{"compound": "Nb2N", "space_group": "P-31m", "system": "interstitial Cu diffusion", "method": "PBEsol on r²SCAN geometries", "remark": "not checked against measurements", "migration barrier within the (001) plane [eV]": 1.40, "upper bound on the migration barrier for three-dimensional diffusion [eV]": 2.84, "E_sol of Cu at the highest saddle point (μ_Cu = E_bulk) [eV]": 5.49}